DFT results

Formula, Symmetry, Case, Theory, Remark, Result
Si2N2O, Cmc21, "vacancy of O next to a vacancy of O, charge -1, spin 1/2, about Cs symmetry, nucleus: N with 3 Si at 1.72 to 1.80 Å, 4.36 Å from the atom with the most spin, mean of 2 alike", hybrid DFT (HSE06), -, isotropic hyperfine parameter A_iso of ¹⁴N 17.5 MHz; ¹⁴N dipolar HFCC A_dip (A∥ = A_iso + 2A_dip) 0.88 MHz; ¹⁴N quadrupole coupling constant e²qQ/h -2.25 MHz; quadrupolar asymmetry parameter ηQ 0.24; atomic spin population (Voronoi partitioning) 0.025 electrons; spin-up minus spin-down s occupation in the atom's PAW sphere 0.005 electrons
beta-silicon nitride, "P6₃/m, no. 176", "hydrogen–vacancy complex (Hᵢ–V_N), charge -3, spin 1/2, on the N site with 3 Si at a mean 1.74 Å, about Cs symmetry, nucleus: N with 3 Si at 1.71 to 1.83 Å, 3.63 Å from the atom with the most spin, mean of 2 alike", r²SCAN on HSE06 geometries, in a test radical the isotropic part was over 25% off the all-electron value, isotropic hyperfine parameter A_iso of ¹⁴N 35.1 MHz; ¹⁴N dipolar HFCC A_dip (A∥ = A_iso + 2A_dip) 1.33 MHz
wurtzite GaN, P63mc, "Mn on Ga's site, charge +2, spin 1, about C3v symmetry, nucleus: N with 1 Mn at 1.81 Å and 3 Ga at 2.04 Å, 1.81 Å from the atom with the most spin, mean of 4 alike", DD-PBE0 on HSE06 geometries, -, isotropic hyperfine parameter A_iso of ¹⁴N -2.53 MHz; ¹⁴N dipolar HFCC A_dip (A∥ = A_iso + 2A_dip) -2.07 MHz; ¹⁴N quadrupole coupling constant e²qQ/h 1.17 MHz; atomic spin population (Voronoi partitioning) -0.045 electrons
hexagonal boron nitride, -, "hydrogen–hydrogen complex (Hᵢ–Hᵢ), at the measured lattice, charge -1, spin 1/2, about C2h symmetry, nucleus: N with 3 B at 1.43 to 1.49 Å, 2.25 Å from the atom with the most spin, mean of 4 alike", hybrid DFT (HSE06), this charge is never the stable one, isotropic hyperfine parameter A_iso of ¹⁴N 6.22 MHz; ¹⁴N dipolar HFCC A_dip (A∥ = A_iso + 2A_dip) 2.07 MHz; ¹⁴N quadrupole coupling constant e²qQ/h -0.35 MHz; quadrupolar asymmetry parameter ηQ 0.37; atomic spin population (Voronoi partitioning) 0.036 electrons; spin-up minus spin-down s occupation in the atom's PAW sphere 0.002 electrons
wurtzite aluminum nitride, "P6₃mc, no. 186", "carbon interstitial (Cᵢ), charge +3, spin 1/2, about C3v symmetry, nucleus: N with 4 Al at 1.85 to 1.92 Å, 4.54 Å from the atom with the most spin, mean of 3 alike", hybrid DFT (HSE06), "this charge is never the stable one; a lower, rearranged state exists", isotropic hyperfine parameter A_iso of ¹⁴N 2.19 MHz; ¹⁴N dipolar HFCC A_dip (A∥ = A_iso + 2A_dip) 0.43 MHz; ¹⁴N quadrupole coupling constant e²qQ/h 0.42 MHz; quadrupolar asymmetry parameter ηQ 0.05; atomic spin population (Voronoi partitioning) 0.008 electrons; spin-up minus spin-down s occupation in the atom's PAW sphere 0.001 electrons
3C-silicon carbide, "F-43m, no. 216", "nitrogen interstitial (Nᵢ), 3C polytype, charge +2, spin 1/2, about C2v symmetry, nucleus: N with 1 C at 1.26 Å and 2 Si at 1.85 Å, part of the defect and with the most spin", PBEsol on HSE06 geometries, -, isotropic hyperfine parameter A_iso of ¹⁴N 11.2 MHz; ¹⁴N dipolar HFCC A_dip (A∥ = A_iso + 2A_dip) 22.9 MHz; ¹⁴N quadrupole coupling constant e²qQ/h 2.09 MHz; atomic spin population (Voronoi partitioning) 0.413 electrons